Compound & Symmetry & Case & Method & Remark & Result \\
\hline
oxygen vacancy in amorphous In–Ga–Zn–O (In:Ga:Zn = 1:2:1) & - & sample #6 (171 atoms), Fermi level at the CBM, relative to ½O$_2$ & HSE06 (relaxed in HSE06) & a learned potential made the glass; not checked against measurements & formation energy at the most stable site (charge +2) 2.45 eV; formation energy at the most stable site (charge 0) 2.15 eV \\
rutile TiO$_2$ & - & (110) epitaxial film at a biaxial misfit strain of -3%, C2/m phase & DFT-LDA & not checked against measurements; functionals give different space groups & strain energy relative to the stress-free cell 113.5 meV per formula unit; mean in-plane stress (positive if tensile) -19.9 GPa \\
H-capped InP(001)-2×2 & - & neutral C atom on P's site, one H per dimer, 1.39 nm² cell & RPBE//r2SCAN+rVV10 & r2SCAN+rVV10 missed its lab check; a carrier lies partly on the slab's underside & segregation energy from the ninth atomic layer to the top atomic layer (a covered site) (negative if favourable) -0.78 eV; segregation energy from the ninth atomic layer to the top atomic layer (a threefold site next to one anion) (negative if favourable) -0.12 eV; segregation energy from the ninth atomic layer to the third atomic layer (negative if favourable) -0.38 eV; segregation energy from the ninth atomic layer to the fifth atomic layer (negative if favourable) -0.13 eV; segregation energy from the ninth atomic layer to the seventh atomic layer (negative if favourable) -0.09 eV \\
Si dangling bond (backed by one Ge, one O and one Si) with As in place of the Si near the interface of HfO2/SiO2 on Si0.75Ge0.25(001) strained to Si & - & distance into Si$_{0.75}$Ge$_{0.25}$ from interface 1: 0.6 Å (upper (001) face of Si$_{0.75}$Ge$_{0.25}$, SiO$_2$ overlayer) & TASK & one site in one model; one charge is only metastable; the same calculation in HSE06 missed its lab check & transition level above valence band of Si0.75Ge0.25 (-1/-2) 0.85 eV \\
interstitial H in amorphous In-Zn oxide (In:Zn = 5:1) & - & 174-atom sample no. 7 & DD-PBE0 + transition-state theory with r2SCAN prefactors & a learned potential made the glass; the activation energy is too high, to judge by measurements & log10 of the defect's diffusivity in cm²/s (charge +1, at 100 °C) -16.9; log10 of the defect's diffusivity in cm²/s (charge +1, at 200 °C) -13.9; log10 of the defect's diffusivity in cm²/s (charge +1, at 300 °C) -11.9; log10 of the defect's diffusivity in cm²/s (charge +1, at 400 °C) -10.5 \\
MoO$_2$Br$_2$_ads → MoO$_2$Br_ads + Br_ads on silicon-terminated Mo$_3$Si(110) & - & - & RPBE//rev-vdW-DF2 & this method puts whole depositions too far uphill & reaction energy (each species adsorbed separately) -0.27 eV \\
monoclinic HfO$_2$ & - & P$_\text{Hf}$, orientationally averaged, 1×10²⁰ cm⁻³ defects in the +1 charge state, P displaced from the lattice site on relaxation, without phonon–carrier scattering & r2SCAN + T-matrix and Boltzmann transport & this method missed its lab check on dopants that give free carriers; the defect's scattering is probably a little low; the host's anharmonic force constants fit less well than usual & reduction of the lattice thermal conductivity at 300 K 33 %; added thermal resistivity at 300 K 37 m K/kW \\
GeSi$_3$ & P$\bar{4}$m2 & Zn$_\text{i}$, chemically ordered alloy & r2SCAN with HSE06 band edges & a lower state may be missing; this method missed its lab check on levels & zero phonon line (hole capture at charge 0) 0.46 eV; relaxation energy (hole capture at charge 0) 0.03 eV; emission width at 300 K (hole capture at charge 0) 0.09 eV \\
gas-phase electron-impact dissociative ionization RuF + e⁻ → Ru⁺ + F + 2e⁻ & - & - & PBE0-D3(BJ)//ωB97X-D3(BJ) & not checked against measurements; an atom's spin-orbit lowering may be too small & thermochemical threshold energy at 0 K 11.51 eV \\
a shorted capacitor of tetragonal (P4mm) PbTiO3 (001) between RuO2-ended SrRuO3(001) electrodes & - & 17 cation planes thick, ending in PbO, cubic perovskite SrRuO3 strained to fit the film, abrupt single-domain model & r2SCAN+rVV10 & not checked against measurements; a band edge is near the Fermi level in r2SCAN+rVV10, so carriers may spill into the film & out-of-plane electric field in the film (negative if it opposes the polarization) -4.1 MV/cm \\
amorphous InGaZnO4 (cooled at 3 K/ps) & - & Ga atom (neighbours O at 1.83, 1.86, 1.87 and 1.90 Å; nearest metal Zn at 3.16 Å; 2.92 Å from the defect) at interstitial H (charge +1; as a hydroxyl; nearest metals Ga at 2.4 Å, In at 2.6 Å, Zn at 2.7 Å, Zn at 2.7 Å and Ga at 2.9 Å) & HSE06 on r2SCAN geometries & such values missed their lab check; a learned potential made the glass & quadrupole coupling C_Q of ⁷¹Ga 12.4 MHz; field-gradient asymmetry η 0.09 \\
the gas-phase reaction InH2(NEtMe) → InH2(NHMe) + C2H4 & - & - & r2SCAN-D4//PBE0-D3(BJ) & not checked against measurements & reaction enthalpy at 298 K 84.6 kJ/mol \\